Calculated properties

With r2SCAN+rVV10, we obtain for one H2O molecule in glassy MgSiO3 (lowest-energy interstitial site of one cell, centre 2.22 Å from the nearest pristine host atom, shortest contact with the host H···O 1.68 Å, static configuration) (remark: a learned potential made the glass; for the intact gas, which may also react with the glass) a 7th highest harmonic vibrational wavenumber of the guest in the rigid glass of 390 cm⁻¹, a 8th highest harmonic vibrational wavenumber of the guest in the rigid glass of 280 cm⁻¹ and a 9th highest harmonic vibrational wavenumber of the guest in the rigid glass of 150 cm⁻¹. Calculations on one N2 molecule in glassy ZrSiO4 (lowest-energy interstitial site of one cell, centre 2.47 Å from the nearest pristine host atom, shortest contact with the host N···O 2.62 Å, static configuration) with r2SCAN+rVV10 (remark: a learned potential made the glass) yield a maximum guest harmonic frequency in the frozen-host approximation of 2490 cm⁻¹, a 2nd highest harmonic frequency of the guest (host atoms fixed) of 250 cm⁻¹, a rigid-host harmonic frequency ω of guest mode 3 (in descending order of frequency) of 220 cm⁻¹, a 4th highest harmonic vibrational wavenumber of the guest in the rigid glass of 160 cm⁻¹, a 5th highest harmonic vibrational wavenumber of the guest in the rigid glass of 130 cm⁻¹ and a 6th highest harmonic vibrational wavenumber of the guest in the rigid glass of 100 cm⁻¹. Calculations on one H2O molecule in glassy GeO2 (at one cell's bottleneck, in a ring of 11 Ge and 11 O atoms, centred 2.18 Å from the nearest atom of the undisturbed glass, closest contact H to O 1.89 Å, at the transition state) with r2SCAN+rVV10 (remark: a learned potential made the glass) yield a maximum guest harmonic frequency in the frozen-host approximation of 3780 cm⁻¹, a 2nd highest harmonic frequency of the guest (host atoms fixed) of 3670 cm⁻¹, a rigid-host harmonic frequency ω of guest mode 3 (in descending order of frequency) of 1600 cm⁻¹, a 4th highest harmonic vibrational wavenumber of the guest in the rigid glass of 650 cm⁻¹, a 5th highest harmonic vibrational wavenumber of the guest in the rigid glass of 560 cm⁻¹ and a 6th highest harmonic vibrational wavenumber of the guest in the rigid glass of 350 cm⁻¹. With r2SCAN+rVV10, we obtain for one NH3 molecule in silicon-rich hydrogenated amorphous silicon nitride (SiN:H) with 13% H (modelled as Si52N56H16) (at one cell's lowest site, centred 2.41 Å from the nearest atom of the undisturbed glass, closest contact H to H 2.11 Å, at rest) (remark: the glass is a bond-switching model; for the intact gas, which may also react with the glass) a maximum guest harmonic frequency in the frozen-host approximation of 3560 cm⁻¹, a 2nd highest harmonic frequency of the guest (host atoms fixed) of 3530 cm⁻¹, a rigid-host harmonic frequency ω of guest mode 3 (in descending order of frequency) of 3410 cm⁻¹, a 4th highest harmonic vibrational wavenumber of the guest in the rigid glass of 1630 cm⁻¹, a 5th highest harmonic vibrational wavenumber of the guest in the rigid glass of 1610 cm⁻¹ and a 6th highest harmonic vibrational wavenumber of the guest in the rigid glass of 1070 cm⁻¹. Calculations on one H2 molecule in glassy GeSe (at one cell's bottleneck, in a ring of 11 Ge and 5 Se atoms, centred 2.08 Å from the nearest atom of the undisturbed glass, closest contact H to Se 2.41 Å, at the transition state) with r2SCAN+rVV10 (remark: a learned potential made the glass) yield a maximum guest harmonic frequency in the frozen-host approximation of 4290 cm⁻¹, a 2nd highest harmonic frequency of the guest (host atoms fixed) of 750 cm⁻¹, a rigid-host harmonic frequency ω of guest mode 3 (in descending order of frequency) of 480 cm⁻¹, a 4th highest harmonic vibrational wavenumber of the guest in the rigid glass of 340 cm⁻¹ and a 5th highest harmonic vibrational wavenumber of the guest in the rigid glass of 130 cm⁻¹. With r2SCAN+rVV10, we obtain for one H2O molecule in glassy GeSe2 (saddle-point configuration at one amorphous cell's bottleneck, nearest atom 1.84 Å from the bottleneck center in the gas-free matrix, minimum penetrant–matrix distance H–Se 2.30 Å) (remark: a learned potential made the glass; a lower path may be missing) a 7th highest harmonic vibrational wavenumber of the guest in the rigid glass of 210 cm⁻¹ and a 8th highest harmonic vibrational wavenumber of the guest in the rigid glass of 140 cm⁻¹. Calculations on one Kr atom in glassy TiSi2O6 (lowest-energy interstitial site of one cell, centre 3.24 Å from the nearest pristine host atom, shortest contact with the host Kr···O 3.35 Å, static configuration) with r2SCAN+rVV10 (remark: a learned potential made the glass; bonds of the glass change) yield a maximum guest harmonic frequency in the frozen-host approximation of 60 cm⁻¹, a 2nd highest harmonic frequency of the guest (host atoms fixed) of 50 cm⁻¹ and a rigid-host harmonic frequency ω of guest mode 3 (in descending order of frequency) of 30 cm⁻¹. Calculations on one Ne atom in amorphous Sc2O3 (at one cell's bottleneck, in a ring of 4 Sc and 4 O atoms, centred 1.54 Å from the nearest atom of the undisturbed glass, closest contact Ne to Sc 2.23 Å, at the transition state) with r2SCAN+rVV10 (remark: a learned potential made the glass; bonds of the glass change) yield a maximum guest harmonic frequency in the frozen-host approximation of 390 cm⁻¹ and a 2nd highest harmonic frequency of the guest (host atoms fixed) of 290 cm⁻¹. Calculations on one Ar atom in glassy LaAlO3 (at one cell's bottleneck, in a ring of 1 Al, 3 La and 4 O atoms, centred 1.14 Å from the nearest atom of the undisturbed glass, closest contact Ar to O 2.52 Å, at the transition state) with r2SCAN+rVV10 (remark: a learned potential made the glass; bonds of the glass change) yield a maximum guest harmonic frequency in the frozen-host approximation of 300 cm⁻¹ and a 2nd highest harmonic frequency of the guest (host atoms fixed) of 190 cm⁻¹. Calculations on one He atom in SiOₓ glass (x = 1.5, simulated as Si44O66) (at one cell's bottleneck, in a ring of 7 Si and 7 O atoms, centred 2.3 Å from the nearest atom of the undisturbed glass, closest contact He to O 2.42 Å, at the transition state) with r2SCAN+rVV10 (remark: the glass is a bond-switching model) yield a maximum guest harmonic frequency in the frozen-host approximation of 410 cm⁻¹ and a 2nd highest harmonic frequency of the guest (host atoms fixed) of 220 cm⁻¹. With r2SCAN+rVV10, we obtain for one NH3 molecule in amorphous As2Se3 (at one cell's lowest site, centred 1.93 Å from the nearest atom of the undisturbed glass, closest contact N to As 2.05 Å, at rest) (remark: a learned potential made the glass; bonds of the glass change) a 7th highest harmonic vibrational wavenumber of the guest in the rigid glass of 810 cm⁻¹, a 8th highest harmonic vibrational wavenumber of the guest in the rigid glass of 790 cm⁻¹, a 9th highest harmonic vibrational wavenumber of the guest in the rigid glass of 380 cm⁻¹, a 10th highest harmonic vibrational wavenumber of the guest in the rigid glass of 260 cm⁻¹, a 11th highest harmonic vibrational wavenumber of the guest in the rigid glass of 210 cm⁻¹ and a 12th highest harmonic vibrational wavenumber of the guest in the rigid glass of 150 cm⁻¹. With r2SCAN+rVV10, we obtain for one He atom in glassy La2O3 (lowest-energy interstitial site of one cell, centre 0.63 Å from the nearest pristine host atom, shortest contact with the host He···La 2.69 Å, static configuration) (remark: a learned potential made the glass; bonds of the glass change; counted from a lower form of the glass) a maximum guest harmonic frequency in the frozen-host approximation of 360 cm⁻¹, a 2nd highest harmonic frequency of the guest (host atoms fixed) of 250 cm⁻¹ and a rigid-host harmonic frequency ω of guest mode 3 (in descending order of frequency) of 140 cm⁻¹. With r2SCAN+rVV10, we obtain for one CH4 molecule in glassy GeS2 (saddle-point configuration at one amorphous cell's bottleneck, nearest atom 2.3 Å from the bottleneck center in the gas-free matrix, minimum penetrant–matrix distance H–S 2.63 Å) (remark: a learned potential made the glass; the top is approximate, as no saddle converged) a 7th highest harmonic vibrational wavenumber of the guest in the rigid glass of 1320 cm⁻¹, a 8th highest harmonic vibrational wavenumber of the guest in the rigid glass of 1310 cm⁻¹, a 9th highest harmonic vibrational wavenumber of the guest in the rigid glass of 1290 cm⁻¹, a 10th highest harmonic vibrational wavenumber of the guest in the rigid glass of 460 cm⁻¹, a 11th highest harmonic vibrational wavenumber of the guest in the rigid glass of 280 cm⁻¹ and a 12th highest harmonic vibrational wavenumber of the guest in the rigid glass of 220 cm⁻¹. With r2SCAN+rVV10, we obtain for one CH4 molecule in amorphous H12Si108 (a-Si:H, 10 at.% H) (at one cell's bottleneck, in a ring of 10 Si atoms, centred 2.05 Å from the nearest atom of the undisturbed glass, closest contact H to Si 1.78 Å, at the transition state) (remark: a learned potential made the glass; bonds of the glass change; a lower path may be missing) a maximum guest harmonic frequency in the frozen-host approximation of 3150 cm⁻¹, a 2nd highest harmonic frequency of the guest (host atoms fixed) of 3130 cm⁻¹, a rigid-host harmonic frequency ω of guest mode 3 (in descending order of frequency) of 2980 cm⁻¹, a 4th highest harmonic vibrational wavenumber of the guest in the rigid glass of 2580 cm⁻¹, a 5th highest harmonic vibrational wavenumber of the guest in the rigid glass of 1510 cm⁻¹ and a 6th highest harmonic vibrational wavenumber of the guest in the rigid glass of 1420 cm⁻¹. Calculations on one Ar atom in glassy MgAl2O4 (lowest-energy interstitial site of one cell, centre 2.15 Å from the nearest pristine host atom, shortest contact with the host Ar···O 2.59 Å, static configuration) with r2SCAN+rVV10 (remark: a learned potential made the glass; bonds of the glass change) yield a maximum guest harmonic frequency in the frozen-host approximation of 260 cm⁻¹, a 2nd highest harmonic frequency of the guest (host atoms fixed) of 230 cm⁻¹ and a rigid-host harmonic frequency ω of guest mode 3 (in descending order of frequency) of 130 cm⁻¹. Calculations on one Kr atom in glassy Nb2O5 (at one cell's bottleneck, in a ring of 6 Nb and 6 O atoms, centred 1.84 Å from the nearest atom of the undisturbed glass, closest contact Kr to O 2.70 Å, at the transition state) with r2SCAN+rVV10 (remark: a learned potential made the glass) yield a maximum guest harmonic frequency in the frozen-host approximation of 190 cm⁻¹ and a 2nd highest harmonic frequency of the guest (host atoms fixed) of 150 cm⁻¹.